First-principles data

Crystal	Symmetry	System	Method	Result
tetragonal Mn-Fe-Sn compound MnFeSn4 (1 0 0) surface	I422	6.5 Å thin film	PBEsol	surface energy per unit area 1.11 J m-2
orthorhombic Au-Cu compound Au3Cu5	Cmmm	-	GAM	cell volume per atom 15.0 Å³ per atom